* a-Al<sub>2</sub>O<sub>3</sub> with a surface OH coverage of 7.2 per nm², reaction O-H* + Ru(EtCp)2 → O-Ru(EtCp)* + EtCpH (Ru(EtCp)2 = bis(ethylcyclopentadienyl)ruthenium) at a full inhibitor layer of acetylacetone (enol) (bound by Hacac + OH* → C5H7O2* + H2O; 3.6 per nm²), less one molecule per cell,, surface cell area 1.11 nm², p = 10 Pa: transition-state theory on ωB97M-V//r2SCAN+rVV10 (remark: not checked against measurements; an unconfirmed saddle; one patch of a glass that a learned potential made; the slab has a lower form; with estimated vibrations) Arrhenius activation energy of the reaction from the adsorbed state (250 °C) 2.99 eV, log10 of the rate constant of the reaction from the adsorbed state in s⁻¹ (250 °C) -16.9, log10 of the reverse rate constant in s⁻¹ (250 °C) 11.2, log10 of the reaction probability per collision (250 °C) -27.9
* NH<sub>2</sub>/NH-terminated amorphous Si<sub>3</sub>N<sub>4</sub> (4.3 NH<sub>2</sub>/nm², 4.3 NH/nm²), reaction N-H* + MoO2Cl2 → N-MoO2Cl* + HCl at a full inhibitor layer of 1,2,4-triazole (bound by triazole + NH2* → C2H2N3* + NH3; 3.4 per nm²), less one molecule per cell,, surface cell area 1.16 nm², p = 10 Pa: transition-state theory on HSE06-D3(BJ)//r2SCAN+rVV10 (remark: not checked against measurements; its edge-sharing tetrahedra may be unusually reactive; one patch of a glass that a learned potential made; the slab has a lower form; with estimated vibrations) Arrhenius activation energy of the reaction from the adsorbed state (400 °C) 1.49 eV, log10 of the rate constant of the reaction from the adsorbed state in s⁻¹ (400 °C) 2.0, log10 of the reverse rate constant in s⁻¹ (400 °C) 11.5, log10 of the reaction probability per collision (400 °C) -5.2
* bare Cu(111), reaction [C4H9S]* + AlMe3 → Me* + [C4H9S]AlMe2 (AlMe3 = trimethylaluminium) at a full inhibitor layer of butanethiol (bound by BuSH → C4H9S* + ½ H2; 6.1 per nm²), 1.48 nm² cell, gas at 10 Pa: transition-state theory on optB88-vdW//r2SCAN+rVV10 (remark: not checked against measurements; a higher saddle may lie on the way; from a constrained structure, not a true saddle; with estimated vibrations) Arrhenius activation energy of the reaction from the adsorbed state (250 °C) 2.78 eV, log10 of the rate constant of the reaction from the adsorbed state in s⁻¹ (250 °C) -15.4, log10 of the reaction probability per collision (250 °C) -27.9
* a-HfO<sub>2</sub> with a surface OH coverage of 6.7 per nm², reaction C6H13S* + H2O → HexSH + OH* at a full inhibitor layer of hexanethiol (bound by HexSH + OH* → C6H13S* + H2O; 4.2 per nm²), surface cell area 1.19 nm², p = 10 Pa: transition-state theory on ωB97M-V//r2SCAN+rVV10 (remark: r2SCAN+rVV10 missed its lab check on layers' densities and losses; one patch of a glass that a learned potential made) Arrhenius activation energy of the reaction from the adsorbed state (250 °C) 1.08 eV, log10 of the rate constant of the reaction from the adsorbed state in s⁻¹ (250 °C) 2.7, log10 of the reverse rate constant in s⁻¹ (250 °C) 12.2, log10 of the reaction probability per collision (250 °C) -7.0
* clean W(110), reaction [C2H3O2]* + HfCpCl3 → Cl* + [C2H3O2]Hf(C5H5)Cl2* (HfCpCl3 = trichloro(cyclopentadienyl)hafnium) at a full inhibitor layer of acetic acid (bound by AcOH → C2H3O2* + ½ H2; 7.4 per nm²), less one molecule per cell,, surface cell area 1.48 nm², p = 10 Pa: transition-state theory on rev-vdW-DF2//r2SCAN+rVV10 (remark: not checked against measurements; an unconfirmed saddle; with estimated vibrations) Arrhenius activation energy of the reaction from the adsorbed state (250 °C) 2.46 eV, log10 of the rate constant of the reaction from the adsorbed state in s⁻¹ (250 °C) -11.5, log10 of the forward rate per site in s⁻¹, ignoring the reverse reaction (250 °C) -22.9
* AlN(0001) surface terminated by NH<sub>2</sub> on three quarters of the top Al and by NH<sub>3</sub> on the remaining quarter, reaction N-H* + Mo(NtBu)2(NMe2)2 → N-Mo(NtBu)2(NMe2)* + HNMe2 (Mo(NtBu)2(NMe2)2 = bis(tert-butylimido)bis(dimethylamido)molybdenum), surface cell area 1.00 nm², p = 10 Pa: transition-state theory on optB88-vdW//r2SCAN+rVV10 (remark: r2SCAN+rVV10 missed its lab check on sticking probabilities; a lower path may exist; crowded by its periodic images; the polar slab has an unscreened field) Arrhenius activation energy of the reaction from the adsorbed state (250 °C) 1.29 eV, log10 of the rate constant of the reaction from the adsorbed state in s⁻¹ (250 °C) -3.5
* Cu<sub>2</sub>O(100) with 5.6 bridging OH/nm² (model of native copper oxide), reaction O-H* + RuCpEt(CO)2 → O-RuEt(CO)2* + CpH (RuCpEt(CO)2 = dicarbonyl(cyclopentadienyl)(ethyl)ruthenium), surface cell area 1.43 nm², p = 10 Pa: transition-state theory on rev-vdW-DF2//r2SCAN+rVV10 (remark: this method missed its lab check on sticking probabilities; a higher saddle may lie on the way) Arrhenius activation energy of the reaction from the adsorbed state (250 °C) 1.31 eV, log10 of the rate constant of the reaction from the adsorbed state in s⁻¹ (250 °C) -0.6, log10 of the reverse rate constant in s⁻¹ (250 °C) 11.4, log10 of the reaction probability per collision (250 °C) -13.1
* bare Ru(0001), reaction C6H6 → C6H5* + H* (by C-H scission), 1.01 nm² cell, gas at 10 Pa: transition-state theory on rev-vdW-DF2//r2SCAN+rVV10 (remark: this method missed its lab check on sticking probabilities) Arrhenius activation energy of the reaction from the adsorbed state (250 °C) 0.72 eV, log10 of the rate constant of the reaction from the adsorbed state in s⁻¹ (250 °C) 6.0, log10 of the reverse rate constant in s⁻¹ (250 °C) 8.4, log10 of the reaction probability per collision (250 °C) 0.0
* a-SiO<sub>2</sub> with a surface OH coverage of 4.1 per nm², reaction O-H* + GeCl4 → O-GeCl3* + HCl, surface cell area 1.45 nm², p = 10 Pa: transition-state theory on optB88-vdW//r2SCAN+rVV10 (remark: r2SCAN+rVV10 missed its lab check on sticking probabilities; a higher saddle may lie on the way; one patch of a glass that a learned potential made; the adsorbed and transition states count from slightly different forms of the surface; the slab has a lower form) Arrhenius activation energy of the reaction from the adsorbed state (250 °C) 1.05 eV, log10 of the rate constant of the reaction from the adsorbed state in s⁻¹ (250 °C) 1.4
* bare TiN(100), reaction [C4H9O3P]H* + RuO4 → [C4H9O3P]ORuO2(OH)* at a full inhibitor layer of butylphosphonic acid (bound by BuPO3H2 → PC4H10O3* + ½ H2; 5.6 per nm²), 1.78 nm² cell, gas at 10 Pa: transition-state theory on rev-vdW-DF2//r2SCAN+rVV10 (remark: not checked against measurements; an unconfirmed saddle; its electronic state is in doubt; the adsorbed precursor is ionized, so this holds only at about one per cell; with estimated vibrations) Arrhenius activation energy of the reaction from the adsorbed state (250 °C) 1.31 eV, log10 of the rate constant of the reaction from the adsorbed state in s⁻¹ (250 °C) -1.8
* a-TiO<sub>2</sub> with a surface OH coverage of 4.1 per nm², reaction [C4H9S]* + MoCl5 → Cl* + [C4H9S]MoCl4 at a full inhibitor layer of butanethiol (bound by BuSH + OH* → C4H9S* + H2O; 2.7 per nm²), surface cell area 1.46 nm², p = 10 Pa: transition-state theory on r2SCAN+rVV10 (remark: not checked against measurements; from a constrained structure, not a true saddle; one patch of a glass that a learned potential made; the products lie above the transition state; with estimated vibrations) Arrhenius activation energy of the reaction from the adsorbed state (400 °C) 0.20 eV, log10 of the prefactor of the reaction from the adsorbed state in s⁻¹ (400 °C) 13.2, log10 of the rate constant of the reaction from the adsorbed state in s⁻¹ (400 °C) 11.7, log10 of the reaction probability per collision (400 °C) 0.0
* clean Mo(110), reaction CF3COOH → C2OF3* + O* + H* (in which further bonds part too), surface cell area 1.12 nm², p = 10 Pa: transition-state theory on r2SCAN+rVV10 (remark: this method missed its lab check on sticking probabilities) Arrhenius activation energy of the reaction from the adsorbed state (250 °C) 0.48 eV, log10 of the prefactor of the reaction from the adsorbed state in s⁻¹ (250 °C) 13.2, log10 of the rate constant of the reaction from the adsorbed state in s⁻¹ (250 °C) 8.5, log10 of the reaction probability per collision (250 °C) 0.0